Computed values

NiScON [P4/mmm], at 300 K by r²SCAN -> frequency below which heat is carried in 100 nm grains (50%) 203 cm-1, frequency below which heat is carried in 100 nm grains (90%) 380 cm-1